Calculated properties

When CaCo2B2N (I4/mmm) is calculated with PET-OMat-S (machine-learned potential), the bulk modulus is 177 GPa.
When SnGe4C (I-4m2) is calculated with PET-OMAD-S (machine-learned potential) (remark: doubtful: the cell is unstable against strain in DFT), the bulk modulus is 79 GPa.
When Ca2Cu3Al (P63/mmc) is calculated with PET-MAD-S 1.6 (machine-learned potential), the bulk modulus is 58 GPa.
When VMnFeGa (F-43m) is calculated with DFT-PBEsol, the bulk modulus is 235 GPa.
When Pt2Ni2CuRu3 (I4mm) is calculated with DFT (r2SCAN), the bulk modulus is 261 GPa.
When MgCd3ZnTe5 (R3m) is calculated with DFT-PBEsol, the bulk modulus is 42 GPa.
We ran PET-OMat-S (machine-learned potential) on Hg3Zn3SeS3Te2 (Cm) and found that its bulk modulus is 47 GPa.
We ran PET-MAD-S 1.6 (machine-learned potential) on Ba6GaBiSb (P-6) and found that its bulk modulus is 23 GPa.
When LaZnGe (Cmcm) is calculated with PET-OMAD-S (machine-learned potential), the bulk modulus is 73 GPa.
We ran SevenNet-0 (machine-learned potential) on Cs2SnF6 (Fm-3m) and found that its bulk modulus is 12 GPa.
We ran PET-MAD-S 1.6 (machine-learned potential) on HfNbWC3 (P3m1) and found that its bulk modulus is 272 GPa.
When Hf2Ti2Mn3Ir (Pmmm) is calculated with SevenNet-0 (machine-learned potential), the bulk modulus is 187 GPa.